Computed values

Calculations on SiMe3Cl adsorbed on bare monoclinic ZrO2(001) (intact molecule, surface coverage 0.93 nm^-2) with HSE06-D3//r2SCAN+rVV10 (remark: not checked against measurements; the surface is metastable, as it has a lower form; at best metastable, as a reacted form is lower in r2SCAN+rVV10; a bond of the surface opens) yield an adsorption energy (negative if bound) of -1.57 eV.
Calculations on NiCp(NO) adsorbed on Al/Ni-terminated NiAl(110) precovered with 22.4 Ni per nm² (supercell area of 0.94 nm²) with RPBE//rev-vdW-DF2 (remark: the same calculation in rev-vdW-DF2 missed its lab check on clean surfaces; the surface itself rearranges; the layer rearranges into a higher form than its reference, and a lower one may exist; an adsorbed state may be short-lived) yield an adsorption energy E_ads (negative = bound) of -2.75 eV.